Calculated properties

CHICO* + O* → CICO* + OH* on Ru(0001)
functional: r²SCAN+rVV10//rev-vdW-DF2
remark: the same calculation in rev-vdW-DF2 missed its lab check; further bonds break past the saddle; the top lies below the separated reactants or products
activation barrier with respect to the separately adsorbed reactants: 2.00 eV

CH$_2$CCH* + O* → CH$_2$CC* + OH* on Mo(111)
functional: r²SCAN+rVV10//rev-vdW-DF2
remark: the same calculation in rev-vdW-DF2 missed its lab check
activation barrier with respect to the separately adsorbed reactants: 1.36 eV